Calculated properties

crystal, space group, system, theory, result
MoWSnS6, No. 8, "two-dimensional crystal, 2 layers", rev-vdW-DF2, electron affinity 5.05 eV
ZrScBa2O6, No. 225, "neutral native Ba interstitial, 30-atom cell, from the pure elements", MACE-MPA-0 (machine-learned potential), formation energy 2.36 eV
Pd5GaP, P4/mmm, "Al substituting for Ga, 1 in 4", r2SCAN, substitution energy -0.64 eV
CuCo4, No. 187, -, r2SCAN, density of states within about 0.4 eV of the Fermi level 0.793 states/eV per atom; spin polarisation near the Fermi level -66.22 %; largest spin moment on one atom 1.868 μB